rock-salt lead telluride
functional: RPBE+U
calculated band gap: 0.75 eV
expt.: band gap = 0.31 eV (direct)